r²SCAN predicts that Co₃Cu₅ in P6̄m2 (with the lattice vectors of Cu₅Al₃) has a theoretical bandgap energy of 0.00 eV.
PBE+D3(BJ) gives BiSb3SeTe5 in R3m a lattice constant a of 4.259 Å, a c lattice constant of 59.29 Å, a calculated density of 6.907 g/cm^3, a mean distance to the closest neighbouring atom of 3.025 Å, a minimum first-shell coordination distance d_min of Te of 2.999 Å and a maximum first-shell Te–neighbour separation r_max of 3.226 Å.